Calculated properties

Compound; Symmetry; Method; Result
Y2Pd3Ge2; C2/m; r²SCAN; "nearest neighbours (Pd–Ge) 2.59 Å; nearest neighbours (Y–Ge) 2.94 Å"
trigonal Na3Li4Sn2; P-3m1; r²SCAN; "absorption of a small sphere in water (400 to 700 nm) 18 μm²/μm³; absorption of a small sphere in water (700 to 1350 nm) 8.6 μm²/μm³"